A freestanding (110) thin film (t = 1.4 nm) of cubic cobalt aluminide (space group Pm3̄m) (conduction along [11̄0] at 300 K, 7 atomic planes thick) was studied in RPBE on rescaled PBEsol geometries (remark: not checked against measurements), where its Sharvin conductance per unit width with E_F shifted by -0.2 eV equals 8.65 G₀/nm, its Sharvin conductance per unit width with E_F shifted by -0.1 eV equals 8.03 G₀/nm, its Sharvin conductance per unit width with E_F shifted by +0.1 eV equals 7.39 G₀/nm and its Sharvin conductance per unit width with E_F shifted by +0.2 eV equals 10.3 G₀/nm. Within r2SCAN, a free-standing 0.71 nm thick (10-10) film of Os (space group P63/mmc) (6 atomic layers, both faces Os-terminated and cut 0.79 Å above the next layer, 300 K, current along [1-210]) (remark: not checked against measurements; magnetic here, unlike the bulk, perhaps spuriously; functionals differ widely on its moments) is found to have a ballistic electrical conductance per unit transverse length of 15.0 G₀/nm, an area-normalized ballistic conductance of 1.63 ×10¹⁵ S/m², a conductance per unit cross section relative to bulk in the ballistic limit of 1.39, a σ/σ_bulk in the constant relaxation time approximation with τ = τ_bulk of 0.958 and a relative contribution of the majority spin channel to the total ballistic conductance of 45 %. Within r2SCAN, a freestanding (111) thin film (t = 1.07 nm) of cubic nickel monoaluminide (space group Pm3̄m) (13 atomic planes, Al termination on each side, ordered Cl adsorption on the top surface at 7.1 atoms nm⁻², [12̄1] transport at 300 K) (remark: not checked against measurements) is found to have a Sharvin conductance per unit width with E_F shifted by -0.2 eV of 10.7 G₀/nm, a Sharvin conductance per unit width with E_F shifted by -0.1 eV of 8.93 G₀/nm, a Sharvin conductance per unit width with E_F shifted by +0.1 eV of 10.2 G₀/nm and a Sharvin conductance per unit width with E_F shifted by +0.2 eV of 9.52 G₀/nm. A freestanding (101) thin film (t = 0.59 nm) of tetragonal molybdenum disilicide (space group I4/mmm) (6-atomic-layer slab, both surfaces Si-terminated, unrelaxed spacing of 0.99 Å to the subsurface Mo layer, T = 300 K, transport along [010]) was studied in RPBE on rescaled r2SCAN geometries (remark: not checked against measurements), where its Sharvin conductance per unit width with E_F shifted by -0.2 eV equals 5.72 G₀/nm, its Sharvin conductance per unit width with E_F shifted by -0.1 eV equals 5.29 G₀/nm, its Sharvin conductance per unit width with E_F shifted by +0.1 eV equals 4.67 G₀/nm and its Sharvin conductance per unit width with E_F shifted by +0.2 eV equals 4.41 G₀/nm. Within r2SCAN, a freestanding (111) thin film (t = 0.76 nm) of cubic cobalt monosilicide (space group P2₁3) (12-atomic-layer slab, asymmetrically terminated, top ending in Co and truncated 0.71 Å above the next Si layer, 300 K, J ∥ [101̄]) (remark: not checked against measurements; magnetic here, unlike the bulk, perhaps spuriously; functionals differ widely on its moments) is found to have a ballistic electrical conductance per unit transverse length of 1.80 G₀/nm, an area-normalized ballistic conductance of 0.183 ×10¹⁵ S/m², a conductance per unit cross section relative to bulk in the ballistic limit of 2.78, a σ/σ_bulk in the constant relaxation time approximation with τ = τ_bulk of 3.61 and a relative contribution of the majority spin channel to the total ballistic conductance of 59 %. Within PBEsol on rescaled r2SCAN geometries, a freestanding (111) thin film (t = 3.1 nm) of cubic copper (space group Fm3̄m) (conduction along [101̄] at 300 K, 15 atomic planes thick) (remark: not checked against measurements) is found to have a Sharvin conductance per unit width with E_F shifted by -0.2 eV of 46.0 G₀/nm, a Sharvin conductance per unit width with E_F shifted by -0.1 eV of 46.3 G₀/nm, a Sharvin conductance per unit width with E_F shifted by +0.1 eV of 47.1 G₀/nm and a Sharvin conductance per unit width with E_F shifted by +0.2 eV of 47.1 G₀/nm. A free-standing 3.05 nm thick (110) film of NiSi2 (space group Fm-3m) (16 atomic layers, 300 K, current along [001]) was studied in r2SCAN (remark: not checked against measurements), where its ballistic electrical conductance per unit transverse length equals 19.1 G₀/nm, its area-normalized ballistic conductance equals 0.485 ×10¹⁵ S/m², its conductance per unit cross section relative to bulk in the ballistic limit equals 0.929 and its σ/σ_bulk in the constant relaxation time approximation with τ = τ_bulk equals 0.784. Within RPBE on rescaled r2SCAN geometries, a freestanding (100) thin film (t = 3 nm) of cubic molybdenum (space group Im3̄m) (conduction along [001] at 300 K, 19 atomic planes thick) (remark: not checked against measurements) is found to have a ballistic electrical conductance per unit transverse length of 29.6 G₀/nm, an area-normalized ballistic conductance of 0.759 ×10¹⁵ S/m², a conductance per unit cross section relative to bulk in the ballistic limit of 0.609 and a σ/σ_bulk in the constant relaxation time approximation with τ = τ_bulk of 0.403.